Computed values

Cu1 Nb16 Pt1 in Cmmm by r2SCAN+D3(BJ) => electronic DOS in a window of about ±0.4 eV centered on the Fermi energy 0.913 states/eV per atom
Nb3AlN2 in P63/mmc, -3% biaxial strain in the (0001) plane by SCAN+rVV10 => electronic DOS in a window of about ±0.4 eV centered on the Fermi energy 0.552 states/eV per atom
Al1 Cu2 Fe1 O4 in P-31m by GGA-PBEsol => electronic DOS in a window of about ±0.4 eV centered on the Fermi energy 0.400 states/eV per atom, spin polarization near the Fermi level -93.95 %, highest spin moment of any atom 0.998 Bohr magnetons
Lu2Br5 in P21/m, -1.5% uniaxial strain along [010] by HISS (remark: doubtful: the average over energy may be far from the value at the Fermi level itself, and can even change the other way) => electronic DOS in a window of about ±0.4 eV centered on the Fermi energy 0.344 states/eV per atom
ordered ZrS<sub>1.25</sub>Te<sub>0.75</sub> in Pm by r2SCAN+rVV10 => electronic DOS in a window of about ±0.4 eV centered on the Fermi energy 0.152 states/eV per atom
C4N5S3 in P-1, +2% uniaxial strain along [010], other dimensions held by rVV10 => electronic DOS in a window of about ±0.4 eV centered on the Fermi energy 0.187 states/eV per atom, strain-induced change in total energy 0.831 meV atom⁻¹, σ (uniaxial, tension positive) 0.932 GPa
Ba1 Ga2 In1 Mg1 in F222 by optB88-vdW => electronic DOS in a window of about ±0.4 eV centered on the Fermi energy 0.346 states/eV per atom
C4 Hf1 N1 Zr7 in R3m by LAK => electronic DOS in a window of about ±0.4 eV centered on the Fermi energy 0.342 states/eV per atom
Re1 S8 W3 in P-6m2, ε<sub>biax</sub> = +1.5% in the (0001) plane, all other strains zero by r²SCAN => electronic DOS in a window of about ±0.4 eV centered on the Fermi energy 0.290 states/eV per atom
Hf3TiSe8 in R-3m by GGA-PBEsol => electronic DOS in a window of about ±0.4 eV centered on the Fermi energy 0.196 states/eV per atom
Al1 As1 Ga6 Sb6 in R3m, at a pressure of 2 GPa by GGA-PBEsol => electronic DOS in a window of about ±0.4 eV centered on the Fermi energy 0.051 states/eV per atom
Au3Ga3S3Te2Se in Cm by DFT-LDA => electronic DOS in a window of about ±0.4 eV centered on the Fermi energy 0.264 states/eV per atom
Ag1 Bi1 Sn1 in F-43m by HSE12+SOC (remark: doubtful: the k-mesh, or the interpolation on it, may be too coarse) => electronic DOS in a window of about ±0.4 eV centered on the Fermi energy 0.388 states/eV per atom
ordered NbReS<sub>0.5</sub>Te<sub>3.5</sub> in P3m1 by r²SCAN => electronic DOS in a window of about ±0.4 eV centered on the Fermi energy 0.474 states/eV per atom, highest spin moment of any atom 0.798 Bohr magnetons
Co1 Rh2 Se2 Te2 in Imma by EV93 (remark: doubtful: the average over energy may be far from the value at the Fermi level itself, and can even change the other way) => electronic DOS in a window of about ±0.4 eV centered on the Fermi energy 0.633 states/eV per atom
Ru2PdNi3GeSi2 in Ama2, at 3 GPa by GGA-PBEsol => electronic DOS in a window of about ±0.4 eV centered on the Fermi energy 0.597 states/eV per atom
ordered Fe<sub>2</sub>Ga<sub>0.5</sub>Al<sub>2.5</sub> in P4/mmm, FM by TASK => electronic DOS in a window of about ±0.4 eV centered on the Fermi energy 0.779 states/eV per atom, spin polarization near the Fermi level -60.97 %, highest spin moment of any atom 2.322 Bohr magnetons
Co2 Pt5 Zr1 in I4/mmm, non-spin-polarized by r²SCAN => electronic DOS in a window of about ±0.4 eV centered on the Fermi energy 1.375 states/eV per atom, ΔE vs. the FM-initialized calculation 819.1 meV per Co atom
ordered GaSb<sub>0.5</sub>PAs<sub>0.5</sub> in Pmm2 by TM => electronic DOS in a window of about ±0.4 eV centered on the Fermi energy 0.419 states/eV per atom
Al4 Co5 Ni1 Ti2 in I4/mmm, +1.5% strain along the [001] axis, no transverse cell relaxation by GGA-PBEsol => electronic DOS in a window of about ±0.4 eV centered on the Fermi energy 0.703 states/eV per atom, strain-induced change in total energy 2.404 meV atom⁻¹, σ (uniaxial, tension positive) 3.678 GPa
Mo2IrNiSi2 in F-43m, at 2 GPa by GGA-PBEsol => electronic DOS in a window of about ±0.4 eV centered on the Fermi energy 0.940 states/eV per atom
C12H16Cl2AuN4O2 in P-1, no. 2, pressurized to 4 GPa by rVV10 (remark: doubtful: the average over energy may be far from the value at the Fermi level itself, and can even change the other way) => electronic DOS in a window of about ±0.4 eV centered on the Fermi energy 0.072 states/eV per atom
Mo3 Te8 Ti1 in C2/m by rev-vdW-DF2 => electronic DOS in a window of about ±0.4 eV centered on the Fermi energy 0.528 states/eV per atom
Sn6Ge7Pb3 in Pm by GAM => electronic DOS in a window of about ±0.4 eV centered on the Fermi energy 0.190 states/eV per atom
Ge3 V5 in P6<sub>3</sub>/mcm, biaxially strained by -3% in the (0001) plane by r²SCAN => electronic DOS in a window of about ±0.4 eV centered on the Fermi energy 0.692 states/eV per atom, spin polarization near the Fermi level 3.26 %, highest spin moment of any atom 0.906 Bohr magnetons, strain-induced change in total energy 35.92 meV atom⁻¹, avg. in-plane stress (+ = tension) -14.09 GPa
Cu1 La2 O4 in Cmce, [001]–[100] shear strain: +0.75% by AM05 => electronic DOS in a window of about ±0.4 eV centered on the Fermi energy 0.167 states/eV per atom
Cu1 Sb3 Sn2 in Cm by GGA-PBEsol => electronic DOS in a window of about ±0.4 eV centered on the Fermi energy 0.234 states/eV per atom
2H-TaS<sub>2</sub> by r2SCAN+D3(BJ) => electronic DOS in a window of about ±0.4 eV centered on the Fermi energy 0.603 states/eV per atom, ΔE (vs. Fmm2 phase) -3.29 meV atom⁻¹
Hf2Zr2TiSe10 in R3m by vdW-DF => electronic DOS in a window of about ±0.4 eV centered on the Fermi energy 0.472 states/eV per atom
AuSnSb in P-43m by r2SCAN+D3(BJ) (remark: doubtful) => electronic DOS in a window of about ±0.4 eV centered on the Fermi energy 0.326 states/eV per atom
Ir3 Mn1 in I4/mmm, UUD spin structure by DFT-LDA => electronic DOS in a window of about ±0.4 eV centered on the Fermi energy 0.955 states/eV per atom, spin polarization near the Fermi level 2.26 %, highest spin moment of any atom 2.010 Bohr magnetons
Co8 Mo1 Nb2 Ta1 in P3m1, at a pressure of 2.5 GPa by PBEsol+SOC => electronic DOS in a window of about ±0.4 eV centered on the Fermi energy 1.494 states/eV per atom, highest spin moment of any atom 0.315 Bohr magnetons, highest atom-resolved orbital moment m<sub>L</sub> in absolute value 0.023 Bohr magnetons